Ir₃Si₄ (R3̄m) | r2SCAN | volume: 15.3 A^3/atom
SnCs₂F₆ (Fm3̄m) | r2SCAN | volume: 21.2 A^3/atom